Simulation summary

NiPtGe2(010) surface [Pmc21], 12.1 Å thick film by PET-OMat-S (machine-learned potential) -> surface energy 1.44 J/m2
InScYN3 [I4mm] by PBE -> calculated smallest direct gap 0.715 eV
Ir3RhO8 [P2/m], N_i× defect, 24-atom cell, μ_i = μ_i(pure element) by MACE-MPA-0 (machine-learned potential) -> defect formation energy 3.82 eV
AlSc2N3 [P-3m1] by PBE -> volume 10.5 Å³/atom
PbSbS2Br [C2/m], Cl_S defect (4-fold site), substitution level 1/12 by PBE+D3 (remark: doubtful: it includes the strain energy of another functional's geometry) -> substitution energy -0.16 eV
Ga5P2As2Sb [Cm], (010) surface, 6.0 Å film by LDA (remark: doubtful: it includes the strain energy of another functional's geometry) -> surface energy 0.84 J/m2
Nb2ZrCN2 [C2/m] by r2SCAN -> lattice constant a 5.533 Å, lattice constant b 9.500 Å, lattice constant c 3.199 Å
Na2HCl [R-3m], Se_Cl defect, -0.8% (0001) biaxial strain ({111} of the parent cubic lattice), 1 out of 7 replaced by PW91 -> net spin moment of the cell 1 μB, largest spin moment on one atom 0.328 μB
ordered Si2.5Ge0.5C2 [I-4] by PBE -> lattice constant a 7.272 Å, lattice constant c 4.625 Å
TiLa2ZnO6 [R-3], V_La× defect, 30-atom cell, μ_i = μ_i(pure element) by MACE-MPA-0 (machine-learned potential) -> defect formation energy 11.37 eV
FeMnO3 [R3c] by LDA (remark: not the ground state) -> density of states within about 0.4 eV of the Fermi level 1.637 states/eV per atom, largest spin moment on one atom 0.001 μB, spin polarisation near the Fermi level -27.78 %
CuNaSe(100) surface [P4/nmm], 8.1 Å thick film by PBEsol -> surface energy 0.43 J/m2
IrSi2(111) surface [Fm-3m], 16.4 Å thick film by r2SCAN -> density of states within about 0.2 eV of the Fermi level 0.388 states/eV per atom
ordered Hf0.25Zr0.25Ti0.5N [I-4m2], V_Ti× defect (site 2 of 2), 32-atom cell, μ_i = μ_i(pure element) by PBE (remark: doubtful: it includes the strain energy of another functional's geometry) -> defect formation energy 2.63 eV
CaO(110) surface, 6.8 Å thick film by PBE+D3(BJ) -> calculated band gap 2.24 eV; vs measured: bulk CaO (rock-salt, Fm-3m): band gap = 7.09 eV
ordered Hf0.75Zr0.25O2 [P1], N_O defect (site 8 of 8), substitution level 1/16 by PBE -> substitution energy 5.21 eV
NiAs-type CrTe [P63/mmc], (11-20) surface, 4.1 Å film by WC -> net moment 2.00 μB/atom
HfTaSi [Pnma], neutral Hf vacancy, 24-atom cell by PBEsol -> density of states within about 0.4 eV of the Fermi level 0.616 states/eV per atom
Sn2Si3C4Ge [Cm], B substituting for C (site 3 of 4), 1 in 12 by r2SCAN -> substitution energy -0.81 eV
collapsed tetragonal Fe2CaAs2(101) surface, 3.7 Å thick film by PBEsol (remark: doubtful) -> calculated band gap 0.28 eV
InGa3PBiSb2 [Cm] by PW91 -> density of states within about 0.4 eV of the Fermi level 0.092 states/eV per atom
Pt3Se4Te2 [P3m1] by PBE (remark: doubtful: it includes the strain energy of another functional's geometry) -> energy of formation -0.31 eV/atom
Nb2C, (10-10) film, about 8 Å thick, with Mo for the outermost Nb by PBEsol -> mean distance to the nearest neighbour 2.118 Å, height between the outermost atoms 6.347 Å, distance from a replaced site to the nearest atom of the rest of the film 2.032 Å
ordered CdTe0.5Se0.5 [Pmc21] by PBEsol -> volume 31.2 Å³/atom